Calculated properties

DD-RSH-CAM gives Cr incorporated on the Zn sublattice in cubic zinc sulfide (remark: less sure for a partly filled d or f shell; this method missed its lab check) an E(+1/0) - E_VBM of 0.99 eV, an E_CBM - E(+1/0) of 3.10 eV, an E(0/-1) - E_VBM of 3.46 eV and an E_CBM - E(0/-1) of 0.63 eV. Experimentally, ZnS (phase not stated) has a defect level above the valence band of 1 eV (for Cr, donor (0/+), substitutional on cation site), a defect level above the valence band of 1.74 eV (for Cr, donor (0/+), substitutional on cation site), a defect level above the valence band of 2.78 eV (for Cr, single acceptor (0/-), optical value) and a defect level above the valence band of 2.48 eV (for Cr, acceptor (-/0), substitutional on cation site).
r2SCAN with HSE06 band edges gives Co incorporated on the Ti sublattice in rhombohedral PZT 50/50 in R3m, #160 (remark: less sure for a partly filled d or f shell; the host's gap is unsure; this method missed its lab check) an E(+1/0) - E_VBM of 0.60 eV, an E_CBM - E(+1/0) of 3.27 eV, an E(0/-1) - E_VBM of 0.88 eV, an E_CBM - E(0/-1) of 3.00 eV, an E(-1/-2) - E_VBM of 2.02 eV and an E_CBM - E(-1/-2) of 1.86 eV.
r2SCAN with HSE06 band edges gives Zn on Ti's site in tetragonal BaTiO3 in P4mm (remark: the perfect host is probably unstable at 0 K; the host's gap is unsure; the carriers probably lie mostly on the host's atoms) an E(0/-2) - E_VBM of 0.43 eV and an E_CBM - E(0/-2) of 2.88 eV.
HSE06 predicts that Pt incorporated on the Ge sublattice in tetragonal germanium dioxide (total magnetic moment 1 μB for q = +1 and 0 μB for q = 0) has an E(+1/0) - E_VBM of 0.49 eV and an E_CBM - E(+1/0) of 3.29 eV.
DD-RSH-CAM gives Rh incorporated on the Al sublattice in zincblende aluminum phosphide in F-43m, #216 (remark: less sure for a partly filled d or f shell) an E(+1/0) - E_VBM of 0.82 eV, an E_CBM - E(+1/0) of 1.67 eV, an E(0/-1) - E_VBM of 1.46 eV and an E_CBM - E(0/-1) of 1.03 eV.
G0W0@r2SCAN + r2SCAN relaxation energies predicts that Se on O's site in rhombohedral YOF in R-3m (remark: an unsure finite-size correction; the host's gap may be too narrow; a doubtful quasiparticle; not converged with the cell's size; not checked against measurements) has an E(+4/+2) - E_VBM of 1.88 eV.
HISS gives a complex of Ga incorporated on the Hf sublattice and a missing O atom in HZO in Pc, #7 (O site, 2 Hf + 1 Zr neighbours at a mean 2.11 Å, net moment 1 μB at charge +2 and 0 μB at charge +1) (remark: the host itself traps this carrier about as well; this method missed its lab check) an E(+2/+1) - E_VBM of 1.06 eV and an E_CBM - E(+2/+1) of 5.43 eV.
r²SCAN gives a single W atom inserted into an amorphous SiCN:H network with 21 at.% H (average of the lowest-energy sites of the cells) (remark: not checked against measurements; the glass is a bond-switching model; the guest binds to a flaw of the glass in some cells; inside a band) an E(+4/+3) - E_VBM of -0.83 eV.